First-principles data

Ti2AlC (space group P63/mmc), Ar interstitial, in equilibrium with argon at 1 bar, assuming no compound precipitates; r2SCAN+rVV10 on rescaled r2SCAN geometries (remark: not checked against measurements); log₁₀ solubility of Ar (Ar/host atomic ratio) at 100 °C: -84.3; log₁₀ solubility of Ar (Ar/host atomic ratio) at 400 °C: -50.0; log₁₀ solubility of Ar (Ar/host atomic ratio) at 800 °C: -34.1
lone In adatom on stepped Ag(111) at the B step (triangular microfacet); DFT (PBEsol); step-foot site energy referenced to the terrace: -0.596 eV
α-cristobalite SiO2(101) with 4.9 single Si-OH groups per nm², reaction O-Ga(NMe2)2* + H → O-Ga(NMe2)* + HNMe2 (ligand's removal by a hydrogen atom; following O-H* + Ga(NMe2)3 → O-Ga(NMe2)2* + HNMe2; the grafted Ga is bonded to one O and one OH of the surface), A = 1.63 nm² per surface cell; HSE06-D3(BJ)//r2SCAN+rVV10 (remark: not checked against measurements); adsorption energy of the reactant before it reacts (negative values mean binding): -0.05 eV; E(separated products) − E(separated reactants): -0.77 eV; reaction energy ΔE, separated reactants → adsorbed products (before desorption): -1.70 eV; energy needed to release the adsorbed product into the gas phase: 0.93 eV
cubic yttrium(III) oxide, Al substitutional on Y complexed with a N substitutional on O, charge +2, C1 symmetry, local vibrational mode: the 5th highest of 5; DFT (r2SCAN) (remark: its lab check passed, but had no case like this; may lie within the host's longitudinal optical band); vibrational frequency in the harmonic approximation: 642 cm⁻¹; harmonic wavenumber after ¹⁴N → ¹⁵N isotopic substitution at the defect N atom: 639 cm⁻¹; ω_harm (¹⁶O→¹⁸O, one O at 1.81 Å from defect Al): 627 cm⁻¹
TaN (space group P-62m), Cu migration by the vacancy mechanism, on Ta's site, paired with a vacancy of Ta; PBEsol on r2SCAN geometries (remark: not checked against measurements; may not be converged with the cell's size); impurity–vacancy binding energy (positive if attractive): -0.17 eV
Si on Ga's site with added H near the interface of Al2O3 on GaN(0001), d = 3.5 Å into GaN, interface 1: Ga-polar GaN(0001)/Al2O3; HISS (remark: one site in one model; the passivant doesn't stay bonded at the defect; not checked against measurements); E_bind of H (isolated-atom reference, positive = stable against loss of the atom), same charge +1 with and without the atom: -0.65 eV
t-ZrO2 (101) slab in vacuum (P42/nmc, 6 cation layers), indexed on a 3.6 × 3.6 × 5.2 Å cell, with 2 H2O taken up on each face, doped with 1 Ti for Zr per 45 Å² cell, dopants in the outermost cation layer; one-shot HSE06 on r2SCAN+rVV10 orbitals and geometries (remark: the same calculation in r2SCAN+rVV10 missed its lab check); Ti seg. energy vs. mid-film position (favorable when negative): -0.507 eV per Ti
interstitial H near the interface of amorphous HfO2 on monolayer MoS2, 0.4 Å into the monolayer MoS2 from interface 2, bonded to 1 O at charge +1, bonded to 1 S at charge -1; HISS (remark: one site in one model; one charge is only metastable; the same calculation in HSE06 missed its lab check); trap level Et(+1/0) measured from EV of the MoS2 monolayer: 4.45 eV; trap level Et(+1/-1) measured from EV of the MoS2 monolayer: 3.14 eV
amorphous In-Zn oxide (In:Zn = 1:2), In atom (bonded to 5 O; to 6 O without the defect; 2.32 Å from the defect) at an O vacancy holding one H (charge +1; as H on metal; the missing O was bonded to 1 In and 3 Zn; nearest metals Zn at 1.9 Å, Zn at 2.0 Å, In at 2.3 Å, Zn at 2.6 Å and Zn at 3.4 Å); LAK on r2SCAN geometries (remark: such values missed their lab check, which had only other elements; a learned potential made the glass); ¹¹⁵In C_Q: 295 MHz
rock-salt magnesia, As substitutional on Mg, charge 0, 1 unpaired e⁻, defect conc. 1E20/cm³; HSE06 (partly with r2SCAN force constants) + T-matrix and Boltzmann transport (remark: the same calculation in r2SCAN missed its lab check; leaves out scattering by the defect's spin or reorientation); defect contribution to the mean phonon scattering rate at 2 THz: 2.1 ns⁻¹; defect contribution to the mean phonon scattering rate at 3 THz: 270 ns⁻¹; defect contribution to the mean phonon scattering rate at 4 THz: 45 ns⁻¹; defect contribution to the mean phonon scattering rate at 6 THz: 110 ns⁻¹; defect contribution to the mean phonon scattering rate at 8 THz: 120 ns⁻¹; defect contribution to the mean phonon scattering rate at 12 THz: 170 ns⁻¹
a-InGaZnO4 model prepared by cooling at 270 K/ps, O atom (bonded to 2 Ga and 2 Zn; 3.68 Å from the defect) at interstitial H (charge -1; as a hydroxyl; nearest metals Zn at 2.3 Å, Zn at 2.4 Å, In at 3.0 Å, Ga at 3.0 Å and In at 3.0 Å); DFT (r2SCAN) (remark: not checked against measurements; a learned potential made the glass; metals trap two of the electrons, and in HSE06 such forms are almost never as stable as charge +1; without the cell's charged background, about 0.2 eV higher per unit of positive charge; with the core hole its sign may differ); O 1s BE shift (initial state only) vs. mean O BE of the defect-free film: 0.17 eV; defect-induced initial-state shift in the O 1s binding energy of the same atom: 0.12 eV
polar orthorhombic hafnium dioxide (space group Pca21), W substitutional on Hf, charge -2, spin 1, about C1 symmetry, nucleus: Hf with 7 O at 2.05 to 2.24 Å, 3.39 Å from the atom with the most spin; r2SCAN on HSE06 geometries (remark: this charge is never the stable one; the electron may be partly the host's own); Voronoi atomic spin population ρ: 0.008 electrons